Calculated properties

tantalum molybdenum nitride TaMo3N4 in R-3m, no. 166, pressurized to 3 GPa by DFT-PBE => change in volume -0.910 %